Relaxed structures from a DFT study of the reaction HCl(g) → Cl* + H* (dissociative adsorption) at the two atoms of one dimer (bare As and bare As) on clean InAs(001)-β2(2×4)

They can include metastable forms and reference structures, such as a clean host or a free molecule. Learned potentials proposed many of the starting structures, and made any amorphous part.

A slab (As56ClH25In44), relaxed in r2SCAN+rVV10 with the first 56 atoms held:
126
Lattice="17.2042 0 0 0 17.2042 0 0 0 27.5" pbc="T T F"
H 0.987 0 6
H 3.314 0 6
H 7.615 0 6
H 9.589 0 6
H 11.916 0 6
H 16.217 0 6
H 3.314 4.301 6
H 5.288 4.301 6
H 7.615 4.301 6
H 11.916 4.301 6
H 13.89 4.301 6
H 16.217 4.301 6
H 0.987 8.602 6
H 3.314 8.602 6
H 7.615 8.602 6
H 9.589 8.602 6
H 11.916 8.602 6
H 16.217 8.602 6
H 3.314 12.903 6
H 5.288 12.903 6
H 7.615 12.903 6
H 11.916 12.903 6
H 13.89 12.903 6
H 16.217 12.903 6
As 2.15 0 6.994
As 6.452 0 6.994
As 10.753 0 6.994
As 15.054 0 6.994
As 2.15 4.301 6.994
As 6.452 4.301 6.994
As 10.753 4.301 6.994
As 15.054 4.301 6.994
As 2.15 8.602 6.994
As 6.452 8.602 6.994
As 10.753 8.602 6.994
As 15.054 8.602 6.994
As 2.15 12.903 6.994
As 6.452 12.903 6.994
As 10.753 12.903 6.994
As 15.054 12.903 6.994
In 2.15 2.15 8.514
In 6.452 2.15 8.514
In 10.753 2.15 8.514
In 15.054 2.15 8.514
In 2.15 6.452 8.514
In 6.452 6.452 8.514
In 10.753 6.452 8.514
In 15.054 6.452 8.514
In 2.15 10.753 8.514
In 6.452 10.753 8.514
In 10.753 10.753 8.514
In 15.054 10.753 8.514
In 2.15 15.054 8.514
In 6.452 15.054 8.514
In 10.753 15.054 8.514
In 15.054 15.054 8.514
As 12.895 2.109 9.971
As 4.325 2.179 10.026
As 0.049 2.253 9.964
As 8.621 2.254 10.021
As 8.619 6.344 10.02
As 4.327 6.424 10.03
As 12.896 10.711 9.972
As 4.326 10.779 10.027
As 0.049 10.856 9.965
As 8.619 10.859 10.017
As 8.621 14.949 10.023
As 4.326 15.024 10.029
As 12.971 6.443 10.137
As 17.193 6.414 10.128
As 12.97 15.046 10.137
As 17.193 15.016 10.129
In 8.693 8.602 11.348
In 8.698 0 11.358
In 4.382 0.001 11.463
In 16.98 0.123 11.473
In 4.387 8.602 11.468
In 16.982 8.725 11.472
In 13.327 0.074 11.559
In 13.162 4.179 11.601
In 4.436 4.3 11.633
In 13.327 8.674 11.56
In 13.16 12.783 11.601
In 4.435 12.901 11.632
In 17.137 4.228 11.699
In 8.675 4.299 11.706
In 17.136 12.831 11.7
In 8.678 12.901 11.705
As 2.094 0.007 12.84
As 6.568 0.001 12.848
As 10.946 0.001 12.801
As 2.095 8.608 12.84
As 10.938 8.589 12.774
As 6.573 8.605 12.855
As 2.254 4.297 13.205
As 10.882 4.292 13.221
As 2.252 12.901 13.204
As 10.884 12.898 13.21
As 15.176 0.913 13.26
As 15.121 3.414 13.253
As 6.536 4.3 13.328
As 15.176 9.514 13.261
As 15.118 12.015 13.254
As 6.537 12.9 13.326
In 2.897 1.987 14.334
In 10.196 1.981 14.325
In 2.897 6.614 14.318
In 10.2 6.616 14.31
In 2.889 10.59 14.335
In 10.263 10.573 14.322
In 2.896 15.217 14.318
In 10.2 15.213 14.309
In 6.553 15.294 14.649
In 6.555 1.905 14.656
In 6.557 6.694 14.655
In 6.54 10.511 14.662
As 4.464 1.237 16.247
As 4.459 7.357 16.24
As 8.656 7.364 16.249
As 8.646 9.849 16.228
As 4.46 15.959 16.238
As 8.649 15.952 16.245
As 8.646 1.23 16.254
As 4.452 9.841 16.25
Cl 12.546 10.221 16.268
H 11.516 10.069 17.033

A slab (As56ClH25In44), relaxed in r2SCAN+rVV10 with the first 56 atoms held:
126
Lattice="17.2042 0 0 0 17.2042 0 0 0 27.5" pbc="T T F"
H 0.987 0 6
H 3.314 0 6
H 7.615 0 6
H 9.589 0 6
H 11.916 0 6
H 16.217 0 6
H 3.314 4.301 6
H 5.288 4.301 6
H 7.615 4.301 6
H 11.916 4.301 6
H 13.89 4.301 6
H 16.217 4.301 6
H 0.987 8.602 6
H 3.314 8.602 6
H 7.615 8.602 6
H 9.589 8.602 6
H 11.916 8.602 6
H 16.217 8.602 6
H 3.314 12.903 6
H 5.288 12.903 6
H 7.615 12.903 6
H 11.916 12.903 6
H 13.89 12.903 6
H 16.217 12.903 6
As 2.15 0 6.994
As 6.452 0 6.994
As 10.753 0 6.994
As 15.054 0 6.994
As 2.15 4.301 6.994
As 6.452 4.301 6.994
As 10.753 4.301 6.994
As 15.054 4.301 6.994
As 2.15 8.602 6.994
As 6.452 8.602 6.994
As 10.753 8.602 6.994
As 15.054 8.602 6.994
As 2.15 12.903 6.994
As 6.452 12.903 6.994
As 10.753 12.903 6.994
As 15.054 12.903 6.994
In 2.15 2.15 8.514
In 6.452 2.15 8.514
In 10.753 2.15 8.514
In 15.054 2.15 8.514
In 2.15 6.452 8.514
In 6.452 6.452 8.514
In 10.753 6.452 8.514
In 15.054 6.452 8.514
In 2.15 10.753 8.514
In 6.452 10.753 8.514
In 10.753 10.753 8.514
In 15.054 10.753 8.514
In 2.15 15.054 8.514
In 6.452 15.054 8.514
In 10.753 15.054 8.514
In 15.054 15.054 8.514
As 12.896 2.107 9.97
As 4.325 2.18 10.026
As 0.049 2.253 9.964
As 8.62 2.255 10.02
As 8.62 6.344 10.021
As 4.326 6.423 10.03
As 12.896 10.711 9.97
As 4.326 10.78 10.027
As 0.048 10.856 9.964
As 8.618 10.858 10.017
As 8.622 14.949 10.024
As 4.326 15.024 10.029
As 12.97 6.443 10.138
As 17.192 6.414 10.128
As 12.97 15.046 10.139
As 17.192 15.016 10.129
In 8.699 0.001 11.359
In 8.693 8.602 11.35
In 4.382 0.001 11.462
In 16.979 0.124 11.472
In 4.384 8.603 11.465
In 16.977 8.726 11.471
In 13.328 0.074 11.561
In 13.163 4.177 11.599
In 4.435 4.3 11.634
In 13.327 8.677 11.56
In 13.164 12.78 11.601
In 4.434 12.901 11.633
In 17.137 4.228 11.698
In 8.68 4.299 11.707
In 17.135 12.83 11.699
In 8.676 12.9 11.706
As 2.094 0.01 12.839
As 6.568 -0.001 12.849
As 2.093 8.615 12.838
As 10.937 8.613 12.776
As 10.946 17.202 12.803
As 6.569 8.599 12.853
As 2.252 4.298 13.204
As 10.887 4.283 13.213
As 2.252 12.902 13.204
As 10.882 12.89 13.221
As 15.177 0.914 13.261
As 15.121 3.417 13.253
As 6.537 4.296 13.326
As 15.176 9.512 13.262
As 15.12 12.015 13.255
As 6.535 12.898 13.327
In 2.897 1.989 14.335
In 10.201 1.979 14.328
In 2.883 6.619 14.317
In 10.258 6.617 14.307
In 2.896 10.593 14.334
In 10.202 10.577 14.325
In 2.896 15.22 14.316
In 10.195 15.21 14.31
In 6.555 1.903 14.656
In 6.528 6.686 14.653
In 6.557 10.505 14.658
In 6.553 15.293 14.651
As 4.465 1.237 16.248
As 8.636 7.34 16.217
As 4.441 7.358 16.241
As 4.462 9.842 16.248
As 4.459 15.958 16.238
As 8.647 15.953 16.248
As 8.646 1.232 16.255
As 8.65 9.823 16.254
Cl 12.437 7.057 16.402
H 11.305 7.213 17.014
